Calculations on MgCd2ZnTe4 (space group No. 25) with PET-MAD-S 1.6+D3(BJ) (machine-learned potential) yield a compression modulus of 41 GPa.

Calculations on Ba5SrO2Se4 (space group No. 12) with DFT (PBEsol) yield a compression modulus of 34 GPa.

With DFT (PBEsol), we obtain for wolframite-type scandium orthoniobate a compression modulus of 174 GPa.

With DFT (PBEsol), we obtain for CaAgSbO4 (space group No. 82) a compression modulus of 38 GPa.

Calculations on Y2PdGe (space group No. 38) with PET-OMat-S (machine-learned potential) yield a compression modulus of 79 GPa.

Calculations on LiCaScF6 (space group No. 143) with DFT (PBEsol) yield a compression modulus of 93 GPa.

With DFT (PBEsol), we obtain for LuTaSe4 (space group C2/c) a compression modulus of 71 GPa.

Calculations on Cs2Mg3Zr2S8 (space group No. 2) with MACE-MPA-0+D3(BJ) (machine-learned potential) yield a compression modulus of 25 GPa.

With DFT (PBEsol), we obtain for RuPt3 (space group No. 47) a compression modulus of 305 GPa.

With PET-MAD-S 1.6+D3(BJ) (machine-learned potential), we obtain for ZnAl2SnN4 (space group No. 6) a compression modulus of 180 GPa.

Calculations on Sr3La4O9 (space group No. 155) with MACE-MPA-0 (machine-learned potential) yield a compression modulus of 90 GPa.

With PET-OMat-S (machine-learned potential), we obtain for TiNiSi4 (space group R-3m) a compression modulus of 121 GPa.

Calculations on BePbPAs (space group No. 24) with PET-OMat-S (machine-learned potential) yield a compression modulus of 59 GPa.

With hybrid DFT (HSE06), we obtain for Ti2W2N3 (space group No. 139) a compression modulus of 345 GPa.

With DFT (PBEsol), we obtain for BaSrMgMoO6 (space group No. 216) a compression modulus of 137 GPa.

With HSEsol, we obtain for Ti6ZnSi (space group No. 200) a compression modulus of 138 GPa.